Computed values

Calculations on Tl2PdI2Br4 (space group C2/m) with r2SCAN+SOC yield a valence-band spin-splitting energy of 0.00 meV, a coefficient α of the SOC-induced valence-band spin splitting of 0.00 eV Å, a conduction-band spin splitting of 0.00 meV and a linear spin-splitting coefficient of the conduction band of 0.00 eV Å.
With r2SCAN+SOC, we obtain for Na2ZnGe2Se6 (space group I4/mcm) a valence-band spin-splitting energy of 0.00 meV, a coefficient α of the SOC-induced valence-band spin splitting of 0.00 eV Å, a conduction-band spin splitting of 0.00 meV and a linear spin-splitting coefficient of the conduction band of 0.00 eV Å.
Calculations on MgAs2S4 (space group C2/m) with r2SCAN+SOC yield a valence-band spin-splitting energy of 0.00 meV, a coefficient α of the SOC-induced valence-band spin splitting of 0.00 eV Å, a conduction-band spin splitting of 0.00 meV and a linear spin-splitting coefficient of the conduction band of 0.00 eV Å.
Calculations on Fr3Rb2IO6 (space group C2/m) with r2SCAN+SOC yield a valence-band spin-splitting energy of 0.00 meV, a coefficient α of the SOC-induced valence-band spin splitting of 0.00 eV Å, a conduction-band spin splitting of 0.00 meV and a linear spin-splitting coefficient of the conduction band of 0.00 eV Å.
Calculations on SrSF (space group C2/m) with r2SCAN+SOC yield a valence-band spin-splitting energy of 0.00 meV, a coefficient α of the SOC-induced valence-band spin splitting of 0.00 eV Å, a conduction-band spin splitting of 0.00 meV and a linear spin-splitting coefficient of the conduction band of 0.00 eV Å.
With r2SCAN+SOC, we obtain for Ba2LaTaO6 (space group Fm-3m) a valence-band spin-splitting energy of 0.00 meV, a coefficient α of the SOC-induced valence-band spin splitting of 0.00 eV Å, a conduction-band split-off energy of 0.22 eV, a conduction-band spin splitting of 0.00 meV and a linear spin-splitting coefficient of the conduction band of 0.00 eV Å.
With r2SCAN+SOC, we obtain for LiSnCl3 (lithium trichlorostannate) (space group R3c) a valence-band spin-splitting energy of 12 meV, a conduction-band spin splitting of 32 meV and a linear spin-splitting coefficient of the conduction band of 0.32 eV Å.
Calculations on SbO2(OH) (space group Fdd2) with r2SCAN+SOC yield a valence-band spin-splitting energy of 1 meV and a conduction-band spin splitting of 0.00 meV.
Calculations on NaAlI4 (sodium aluminum iodide) (space group Pnma) with r2SCAN+SOC yield a valence-band spin-splitting energy of 0.00 meV, a coefficient α of the SOC-induced valence-band spin splitting of 0.00 eV Å, a conduction-band spin splitting of 0.00 meV and a linear spin-splitting coefficient of the conduction band of 0.00 eV Å.
Calculations on Ba(SH)I (space group P6_3mc) with r2SCAN+SOC yield a valence-band spin-splitting energy of 0.00 meV and a conduction-band spin splitting of 0.00 meV.
Calculations on ZnTa2O6 (zinc tantalate) (space group P321) with r2SCAN+SOC yield a valence-band spin-splitting energy of 15 meV and a conduction-band spin splitting of 13 meV.
With r2SCAN+SOC, we obtain for Cs3Rb5H8 (space group R-3m) a valence-band spin-splitting energy of 0.00 meV, a coefficient α of the SOC-induced valence-band spin splitting of 0.00 eV Å, a conduction-band spin splitting of 0.00 meV and a linear spin-splitting coefficient of the conduction band of 0.00 eV Å.
With r2SCAN+SOC, we obtain for LiH2AsO4 (lithium dihydrogen arsenate) (space group Pna2_1) a valence-band spin-splitting energy of 1 meV and a conduction-band spin splitting of 0.00 meV.
With r2SCAN+SOC, we obtain for scheelite-type calcium chromate(VI) a valence-band spin-splitting energy of 0.00 meV, a coefficient α of the SOC-induced valence-band spin splitting of 0.00 eV Å, a conduction-band spin splitting of 0.00 meV and a linear spin-splitting coefficient of the conduction band of 0.00 eV Å.
Calculations on Ba2YBiO6 (space group C2/m) with r2SCAN+SOC yield a valence-band spin-splitting energy of 0.00 meV, a coefficient α of the SOC-induced valence-band spin splitting of 0.00 eV Å, a conduction-band spin splitting of 0.00 meV and a linear spin-splitting coefficient of the conduction band of 0.00 eV Å.
Calculations on RbPO2F2 (rubidium difluorophosphate) (space group Pnma) with r2SCAN+SOC yield a valence-band spin-splitting energy of 0.00 meV, a coefficient α of the SOC-induced valence-band spin splitting of 0.00 eV Å, a conduction-band spin splitting of 0.00 meV and a linear spin-splitting coefficient of the conduction band of 0.00 eV Å.
With r2SCAN+SOC, we obtain for CsLa(SO4)2 (caesium lanthanum sulfate) (space group P-3) a valence-band spin-splitting energy of 0.00 meV, a coefficient α of the SOC-induced valence-band spin splitting of 0.00 eV Å, a conduction-band spin splitting of 0.00 meV and a linear spin-splitting coefficient of the conduction band of 0.00 eV Å.
With r2SCAN+SOC, we obtain for HgPdS2 (space group C2/c) a valence-band spin-splitting energy of 0.00 meV, a coefficient α of the SOC-induced valence-band spin splitting of 0.00 eV Å, a conduction-band spin splitting of 0.00 meV and a linear spin-splitting coefficient of the conduction band of 0.00 eV Å.
With r2SCAN+SOC, we obtain for scheelite lutetium lithium fluoride a valence-band spin-splitting energy of 0.00 meV, a coefficient α of the SOC-induced valence-band spin splitting of 0.00 eV Å, a conduction-band spin splitting of 0.00 meV and a linear spin-splitting coefficient of the conduction band of 0.00 eV Å.
Calculations on K3AuH4 (space group Pmmn) with r2SCAN+SOC yield a valence-band spin-splitting energy of 0.00 meV, a coefficient α of the SOC-induced valence-band spin splitting of 0.00 eV Å, a conduction-band spin splitting of 0.00 meV and a linear spin-splitting coefficient of the conduction band of 0.00 eV Å.
Calculations on Cu4Mo5O17 (space group P-1) with r2SCAN+SOC yield a valence-band spin-splitting energy of 0.00 meV, a coefficient α of the SOC-induced valence-band spin splitting of 0.00 eV Å, a conduction-band spin splitting of 0.00 meV and a linear spin-splitting coefficient of the conduction band of 0.00 eV Å.
With r2SCAN+SOC, we obtain for Cu2InAlSeS3 (space group P1) a valence-band spin-splitting energy of 2 meV, a coefficient α of the SOC-induced valence-band spin splitting of 0.06 eV Å, a conduction-band spin splitting of 1 meV and a linear spin-splitting coefficient of the conduction band of 0.12 eV Å.
With r2SCAN+SOC, we obtain for C8H6BrNS2 (space group P2_1) a valence-band spin-splitting energy of 6 meV and a conduction-band spin splitting of 2 meV.
Calculations on Ca4CdF10 (space group R-3m) with r2SCAN+SOC yield a valence-band spin-splitting energy of 0.00 meV, a coefficient α of the SOC-induced valence-band spin splitting of 0.00 eV Å, a conduction-band spin splitting of 0.00 meV and a linear spin-splitting coefficient of the conduction band of 0.00 eV Å.